formula; space group; case; theory; remark; result
orthorhombic AuK3Sn4; Pmmn, orthorhombic; -; r²SCAN+rVV10; -; κ_L along the highest-κ direction at 300 K (r2SCAN, BTE) 1.22 W/m·K
rhombohedral ordered Mg0.5Zn0.5TiO3; R3, rhombohedral; temperature: 300, mass of: Zn, mass: 24.3; Boltzmann equation in r²SCAN, with Zn's mass set to 24.3; -; "r2SCAN Boltzmann-transport lattice thermal conductivity κ_lat at 300 K, averaged over x, y and z, with the mass of one element artificially changed 8.21 W/m·K; largest principal value of the r2SCAN BTE lattice thermal conductivity tensor at 300 K with the mass of one element artificially altered 8.54 W/m·K; lowest directional κ_L at 300 K (r2SCAN, phonon BTE, mass of one element altered) 7.55 W/m·K; ratio of maximum to minimum directional lattice thermal conductivity at 300 K from the Boltzmann transport equation with r2SCAN and an altered atomic mass for one element 1.13; κ_lat (avg., isotopically pure, 300 K, r2SCAN-BTE, mass of one element modified) 8.27 W/m·K; average phonon linewidth-to-frequency ratio at 300 K from the r2SCAN Boltzmann transport equation with the mass of one element modified 2.29 %"
trigonal Ca2GdO3; P-3m1, trigonal; -; Boltzmann equation in r²SCAN+rVV10; "without scattering by electrons or spins; metallic, and in good metals electrons carry most of the heat; the lattice part leaves out scattering by electrons, so may be too high"; "κ_ph anisotropy ratio (max/min, 300 K, r2SCAN-BTE) 1.72; minimum over directions of the lattice thermal conductivity κ_l at 300 K from r2SCAN Boltzmann transport 8.42 W/m·K; average κ_L at 300 K (BTE, r2SCAN) 12.49 W/m·K"
V3Mo2Ru; Cmmm; -; isotropic Eliashberg theory in r²SCAN; -; isotropic Eliashberg T_c (r2SCAN, SOC-corrected where applicable) 0.0 K
cubic PRaRh; P213, cubic; (1 1 0) face; r2SCAN meta-GGA; -; work function 1.86 eV
orthorhombic Al2La3; Imm2, orthorhombic; spin-orbit: if heavy; r²SCAN with the coupling to phonons; -; r2SCAN electronic specific heat coefficient γ, including any spin-orbit correction 10.33 mJ/(mol K²)
Pd4AuB; C2/m; (10-1) surface; r2SCAN meta-GGA; -; surface energy 1.41 J m⁻²
ZrVCl6; P-31c; -; r²SCAN+U+rVV10; -; "mass per unit volume 2.99 g/cm3; formation energy with respect to competing phases -12 meV/atom"